First-principles data

Crystal, Symmetry, Theory, Result
Cs7AgPb8, "Pa-3, no. 205", r2SCAN+rVV10, cell volume per atom 47 Å^3/atom
Na2NiBeGa4As3, R3m, "r2SCAN, harmonic", "r2SCAN wavenumber of the lowest Γ-point optical phonon (negative when imaginary) 38 cm-1; frequency of the top phonon branch at Γ at the r2SCAN level, ignoring LO-TO splitting 512 cm-1; r2SCAN minimum phonon frequency ω_min over cell-doubling modes (< 0 if imaginary) 14 cm-1; r²SCAN minimum phonon frequency (negative if imaginary, otherwise set to 0) 0 cm-1; highest lattice vibrational frequency from the r2SCAN meta-GGA 544 cm-1; average phonon frequency ⟨ω⟩ calculated with r2SCAN 184 cm-1"
RuIr3BeSi2, "Pnma, no. 62", r²SCAN, shear modulus μ 125 GPa; E 325 GPa
ZrNb2C3, Immm, linear response in PBEsol, electron-phonon coupling constant λ 0.62